DFT results

When HfSc2Pt2Ag3 [Amm2] is calculated with HSE, the formation enthalpy is -0.73 eV per atom.
We ran HSE on In4Al2AsSb5 [C2] and found that its formation enthalpy is -0.27 eV per atom.
We ran SCAN on Mg₃V₂O₈ [Cmce, no. 64] (remark: doubtful: it includes the strain energy of another functional's geometry) and found that its formation enthalpy is -2.89 eV per atom.
When Ca₂Ag₂CuNi₇ [Pm, no. 6] is calculated with r²SCAN, the formation enthalpy is -0.01 eV per atom.
We ran PET-OMat-S (machine-learned potential) on FeCo₃B₄ [Cm, no. 8] and found that its formation enthalpy is -0.36 eV per atom.
When InNiSb [F-43m, no. 216] is calculated with HSE (remark: doubtful: it includes the strain energy of another functional's geometry), the formation enthalpy is -0.24 eV per atom.
When Pd₂Au₃Sn₂ [C2/m, no. 12] is calculated with r²SCAN (remark: doubtful: it includes the strain energy of another functional's geometry), the formation enthalpy is -0.22 eV per atom.
We ran GGA-PBEsol on HfZr₂Ga₂ [P4/mbm, no. 127] and found that its formation enthalpy is -0.57 eV per atom.
We ran r²SCAN on FeSbSe [P2₁/c, no. 14] and found that its formation enthalpy is -0.15 eV per atom.
We ran WC on PdGe3P2 [P1] (remark: doubtful: it includes the strain energy of another functional's geometry) and found that its formation enthalpy is -0.23 eV per atom.
We ran MACE-MPA-0 (machine-learned potential) on Ti₃Zn₂O [P4₁32, no. 213] and found that its formation enthalpy is -1.05 eV per atom.
We ran GGA-PBEsol on Pt4Au5 [I4/mmm] and found that its formation enthalpy is 0.05 eV per atom.
When HfZr3O8 [Pm] is calculated with rMS-RPBEl (remark: doubtful: it includes the strain energy of another functional's geometry), the formation enthalpy is -3.21 eV per atom.
We ran DFT-LDA on Au₂Cu₂Al₃InTe₈ [C2, no. 5] (remark: doubtful: it includes the strain energy of another functional's geometry) and found that its formation enthalpy is -0.16 eV per atom.
When ZrNbCN [P3m1, no. 156] is calculated with r²SCAN, the formation enthalpy is -1.23 eV per atom.
When In₂Se₅ [I4/m, no. 87] is calculated with BLYP+D3 (remark: doubtful: it includes the strain energy of another functional's geometry), the formation enthalpy is -0.42 eV per atom.